Simulation summary

SiO2(101) (α-cristobalite, 4.9 single silanols/nm²), band of the O-H stretch of hydrogen-bonded OH bonded to Hf and Si (one mode per cell) at the reacting site before the step O-HfI3* + H2S → O-HfI2(SH)* + HI (earlier: HfI4 binds at O-H and loses I as HI), supercell cross-section 1.6 nm²; rev-vdW-DF2 (remark: not checked against measurements); IR intensity per cell with the field normal to the surface: 2.7 km/mol
amorphous Si3N4 with 4.3 NH2 and 4.3 NH per nm², band of the antisymmetric N-H stretch of hydrogen-bonded NH2 bonded to Si (one mode per cell) at the reacting site before the step N-H* + Hf(NMe2)4 → N-Hf(NMe2)3* + HNMe2, 1.2 nm² cell; r2SCAN+rVV10 (remark: not checked against measurements; one small patch, and a learned potential made the glass); IR intensity per cell with the field normal to the surface: 1.0 km/mol
clean silicon (100) surface with p(2×2) dimer buckling, band of the C-C stretch of CH bonded to two C and Hf (mixed with the rock of CH3 bonded to N; the lower in wavenumber of 2 such; one mode per cell) at the reacting site after the step HfCp(NMe2)3 → Hf(C5H5)(NMe2)2* + NMe2*, supercell cross-section 1.2 nm²; r2SCAN+rVV10 (remark: not checked against measurements; the product may have lower forms); IR intensity per cell with the field normal to the surface: 0.0 km/mol